Computed values

With PBEsol, we obtain for rhombohedral COSe (R3m) a calculated minimum vertical band gap of 4.076 eV.
Calculations on CdO (P63mc) with HSE06 yield a calculated minimum vertical band gap of 1.036 eV. Experiment gives CdO (Fm-3m) a smallest direct gap of 2.29 eV (polycrystal, optical, degenerate n-type, annealed at 1000 C, Burstein-shifted, photocurrent spectroscopy).
Calculations on orthorhombic magnesium aluminate (MgAl$_2$O$_4$) (Cmcm) with HSE06 yield a calculated minimum vertical band gap of 7.035 eV.
With PBEsol0, we obtain for rhombohedral RbYO$_2$ (R$\bar{3}$m) a calculated minimum vertical band gap of 6.001 eV.
With HSE12s, we obtain for C10H8Br2Fe (P21) a calculated minimum vertical band gap of 5.496 eV.
Calculations on monoclinic C$_6$H$_{14}$N$_2$ (P2$_1$/c) (+2.25% biaxial strain in the (001) plane, other dimensions held) with HSE06+D3 yield a calculated minimum vertical band gap of 5.816 eV and a m$_h$* (harmonic average over directions) of 2.292 m_0.
Calculations on monoclinic C$_6$H$_4$BrNO$_3$ (P2$_1$/c) (at 1 GPa) with HSE06+D3 yield a calculated minimum vertical band gap of 2.310 eV and a m$_h$* (harmonic average over directions) of 1.357 m_0.
With LAK, we obtain for trigonal RbMgBiCl$_6$ (P312) (at 3 GPa) a calculated minimum vertical band gap of 4.647 eV.
Calculations on tetragonal Ag$_2$PbSiO$_4$ (I$\bar{4}$) (at 12 GPa) with LDA yield a calculated minimum vertical band gap of 1.492 eV.
Calculations on monoclinic BaTeH$_6$ (C2) with PBEsol yield a calculated minimum vertical band gap of 1.445 eV.
With HSE06, we obtain for CsGeTaS5 (P-1) (at 2 GPa) a calculated minimum vertical band gap of 1.580 eV.
Calculations on triclinic CaMgMo$_2$N$_6$ (P1) (+2% biaxial strain in the (010) plane) with HSE06@PBE yield a calculated minimum vertical band gap of 1.181 eV.
Calculations on trigonal MgZn$_5$Te$_6$ (P3m1) with PBEsol yield a calculated minimum vertical band gap of 1.253 eV.
With PBEsol, we obtain for Sc3InAlN5 (R3m) (+0.75% biaxial strain in the (10-10) plane) a calculated minimum vertical band gap of 1.528 eV.
With PBE0-1/3, we obtain for monoclinic Ga$_7$AlAs$_2$Sb$_6$ (Pm) a calculated minimum vertical band gap of 1.441 eV.
With PBE0-1/3, we obtain for monoclinic Na$_3$Mn$_2$BiO$_6$ (C2/m) (at 5 GPa) a calculated minimum vertical band gap of 3.832 eV and a largest atomic spin magnetic moment of 3.770 μ_B.
Calculations on tetragonal calcium titanate perovskite (-2.25% uniaxial strain along [001], other dimensions held) with HSE06 yield a calculated minimum vertical band gap of 3.886 eV, a m$_h$* (harmonic average over directions) of 1.729 m_0, a strain energy per atom of 8.150 meV per atom and a uniaxial stress (+ tensile, − compressive) of -10.12 GPa. Experimentally, unstrained CaTiO3 (orthorhombic perovskite, Pnma) has a smallest direct gap of 3.5 eV (Gamma-Gamma, approximate).
With HSE06, we obtain for tetragonal ordered ZnS$_{0.2}$Te$_{0.8}$ (I$\bar{4}$) a calculated minimum vertical band gap of 2.236 eV and a median of the energy distribution of optical transitions of 5.601 eV.
With r2SCAN+D3(BJ), we obtain for monoclinic Hf$_4$ZrS$_8$Te$_2$ (C2/m) (remark: doubtful: the gap is so narrow that the bands may be crossed or inverted) a calculated minimum vertical band gap of 0.222 eV.
Calculations on wolframite-type gallium tantalate with RS-DDH yield a calculated minimum vertical band gap of 5.622 eV and a median of the energy distribution of optical transitions of 10.62 eV.
Calculations on tetragonal BaSrCa$_2$Bi$_2$O (I4mm) with SCAN yield a calculated minimum vertical band gap of 0.822 eV.
Calculations on triclinic CuInSnTeSe$_3$ (P1) (+2.4% uniaxial strain along [010], other dimensions held) with HSE06 yield a calculated minimum vertical band gap of 1.258 eV, a strain energy per atom of 1.949 meV per atom and a uniaxial stress (+ tensile, − compressive) of 0.941 GPa.
With HSE06+D3, we obtain for CCl3F3Ge (C2/m) (on the lattice of CCl3F3Si) a calculated minimum vertical band gap of 6.428 eV.
Calculations on stannite-type Cu$_2$CdGeTe$_4$ with B3LYP yield a calculated minimum vertical band gap of 0.941 eV.
Calculations on rhombohedral Mg$_3$Sc$_2$O$_6$ (R3m) with r2SCAN yield a calculated minimum vertical band gap of 3.342 eV.
Calculations on monoclinic Na$_2$LaInSe$_4$ (P2/m) (on the lattice of Na2LaBiSe4) with r2SCAN-L yield a calculated minimum vertical band gap of 0.752 eV.
Calculations on tetragonal Ag$_4$Bi$_3$SbO$_4$S$_4$ (I4mm) with HSE06 yield a calculated minimum vertical band gap of 1.702 eV.
Calculations on MgPb4S4Se (R3m) with TPSS yield a calculated minimum vertical band gap of 0.585 eV.
With PBEsol, we obtain for BeHgZn2S3Se (Cm, monoclinic) a calculated minimum vertical band gap of 1.099 eV.
With HSE06+D3, we obtain for triclinic C$_7$H$_7$NO$_3$Te (P$\bar{1}$) a calculated minimum vertical band gap of 2.695 eV.
With HSE06, we obtain for tetragonal MgNa$_2$SnSe$_4$ (I$\bar{4}$) (on the lattice of MgAg2SnSe4) a calculated minimum vertical band gap of 3.061 eV.
Calculations on monoclinic AuPF$_6$ (C2/c) with PBEsol yield a calculated minimum vertical band gap of 2.562 eV.